Within r²SCAN, Al₃NiPtRu (space group P4mm) is found to have a density of 9.185 g/cc, an average nearest-neighbor distance ⟨dNN⟩ of 2.544 angstrom, a unit-cell edge length a of 3.032 angstrom, a cell parameter along the c axis of 8.571 angstrom and an average Pt-site bond length (14 nearest neighbors) of 2.787 angstrom.
Within r²SCAN+D3(BJ), Ga₂InS₂Se (space group Cm) is found to have a density of 4.436 g/cc, an average nearest-neighbor distance ⟨dNN⟩ of 2.399 angstrom, a unit-cell edge length a of 17.05 angstrom, a lattice constant b of 3.710 angstrom, a cell parameter along the c axis of 9.717 angstrom and a cell angle beta (conventional cell) of 104.5 deg.
ordered Ta₁.₅Nb₀.₅V₃Al (space group R3m) was studied in r²SCAN, where its density equals 9.124 g/cc, its average nearest-neighbor distance ⟨dNN⟩ equals 2.619 angstrom, its unit-cell edge length a equals 4.908 angstrom, its cell parameter along the c axis equals 26.06 angstrom, its average bond length from Nb to its 16 closest atoms equals 2.996 angstrom and its average bond length from Ta to its 16 closest atoms equals 2.991 angstrom.
Within r²SCAN, GaAl2P2N (space group Imm2) is found to have a density of 3.297 g/cc, an average nearest-neighbor distance ⟨dNN⟩ of 2.167 angstrom, a unit-cell edge length a of 3.610 angstrom, a lattice constant b of 3.668 angstrom, a cell parameter along the c axis of 15.18 angstrom and an average N-site bond length (4 nearest neighbors) of 2.047 angstrom.
Within HSE06, Nb₂O₆Sr (space group Pbam) is found to have a density of 5.116 g/cc, an average nearest-neighbor distance ⟨dNN⟩ of 1.959 angstrom, a unit-cell edge length a of 5.825 angstrom, a lattice constant b of 10.74 angstrom, a cell parameter along the c axis of 3.834 angstrom and an average bond length from Sr to its 10 closest atoms of 2.771 angstrom. Measurements on Nb2O6Sr (monoclinic, P21/c) find a density of 5.11 g/cm³ (298 K).
MgHfSe3 (space group R-3) was studied in r²SCAN, where its density equals 6.095 g/cc, its average nearest-neighbor distance ⟨dNN⟩ equals 2.652 angstrom, its unit-cell edge length a equals 6.712 angstrom, its cell parameter along the c axis equals 18.42 angstrom and its average Hf-site bond length (6 nearest neighbors) equals 2.666 angstrom.
InO₇TaY₂ (space group Ama2) was studied in r²SCAN, where its density equals 6.841 g/cc, its average nearest-neighbor distance ⟨dNN⟩ equals 2.057 angstrom, its unit-cell edge length a equals 7.498 angstrom, its lattice constant b equals 10.42 angstrom, its cell parameter along the c axis equals 7.275 angstrom and its average Ta-site bond length (6 nearest neighbors) equals 1.972 angstrom.
Within PBEsol, Al₂Pt₅Sc (space group I4/mmm) is found to have a density of 15.02 g/cc, an average nearest-neighbor distance ⟨dNN⟩ of 2.642 angstrom, a unit-cell edge length a of 4.009 angstrom, a cell parameter along the c axis of 14.78 angstrom and an average Sc-site bond length (12 nearest neighbors) of 2.853 angstrom.
Te₄Zr (space group P4/mcc) was studied in r²SCAN, where its density equals 6.133 g/cc, its average nearest-neighbor distance ⟨dNN⟩ equals 2.918 angstrom, its unit-cell edge length a equals 6.639 angstrom, its cell parameter along the c axis equals 7.391 angstrom and its average Zr-site bond length (8 nearest neighbors) equals 3.007 angstrom.
Within r²SCAN, Al₂CdPd₉ (space group P3̄m1) is found to have a density of 10.38 g/cc, an average nearest-neighbor distance ⟨dNN⟩ of 2.724 angstrom, a unit-cell edge length a of 5.540 angstrom, a cell parameter along the c axis of 6.762 angstrom and an average Al-site bond length (12 nearest neighbors) of 2.755 angstrom.
MoTa (space group Cmme) was studied in r²SCAN, where its density equals 13.74 g/cc, its average nearest-neighbor distance ⟨dNN⟩ equals 2.712 angstrom, its unit-cell edge length a equals 3.214 angstrom, its lattice constant b equals 4.635 angstrom, its cell parameter along the c axis equals 8.985 angstrom and its average Mo-site bond length (14 nearest neighbors) equals 2.950 angstrom.
ordered ZnS₀.₄Se₀.₆ (space group R3m) was studied in r²SCAN, where its density equals 4.864 g/cc, its average nearest-neighbor distance ⟨dNN⟩ equals 2.386 angstrom, its unit-cell edge length a equals 3.928 angstrom, its cell parameter along the c axis equals 48.13 angstrom and its average Zn-site bond length (4 nearest neighbors) equals 2.407 angstrom.